Simulation summary

Compound & Space group & Case & Theory & Result \\
\hline
ZrPt7 & Fm-3m & -1.5% uniaxial strain along [111] & v2-sregTM & average DOS within approximately ±0.2 eV of the Fermi level 0.981 states/eV per atom \\
LuOF (lutetium oxide fluoride) & R-3m & - & GGA-PBEsol & bulk modulus B 154 GPa \\